When TiMn₂ Laves phase (-1.2% equibiaxial strain in (0001)) is calculated with PBEsol, the net magnetic moment μ is 0.00 μB per atom.

We ran r2SCAN on Ba₂RuNbO₆ (P4/mmm, tetragonal) and found that its net magnetic moment μ is 0.12 μB per atom.

We ran PBEsol on MnCoF₄ (Cmmm, orthorhombic) (under uniaxial strain of +1.6% in the [100] direction, other dimensions fixed) and found that its net magnetic moment μ is 0.33 μB per atom.

When M'-type dysprosium tantalate (uniaxial [010] strain of -3%) is calculated with SCAN (remark: not the ground state), the net magnetic moment μ is 0.83 μB per atom.

We ran PBEsol+U on SmMn₂Si₂ (I4/mmm, tetragonal) (biaxially strained by -3% in the (001) plane, cell otherwise fixed) and found that its net magnetic moment μ is 1.74 μB per atom.

When Pb₂Fe₃O₅ (P2/m, monoclinic) is calculated with r2SCAN, the net magnetic moment μ is 0.00 μB per atom.

When MnBr2 (C2/m) (+4.5% shear strain between [010] and [001]) is calculated with SCAN, the net magnetic moment μ is 0.00 μB per atom.

We ran PBE on a freestanding sheet of Fe₂PCl and found that its net magnetic moment μ is 1.30 μB per atom.